DFT results

4H-SiC in P63mc, B on Si's site next to interstitial O, 4H polytype, charge 0, C1 but nearly Cs symmetry, atom: the defect's O, with 1 B and 1 C as neighbours by r2SCAN → Einstein wavenumber ν̃_E in the stiffest direction with the remaining atoms held fixed 923 1/cm, second-highest vibrational wavenumber from the single-atom partial Hessian (all other atoms frozen) 513 1/cm, ν̃_E (softest axis, all other atoms fixed) 211 1/cm
BN in F-43m, nearest-neighbor C_B–C_N pair, charge 0, C3v symmetry, atom: the other of the defect's two C, with 1 C and 3 N as neighbours by RPBE at r2SCAN's lattice → Einstein wavenumber ν̃_E in the stiffest direction with the remaining atoms held fixed 1009 1/cm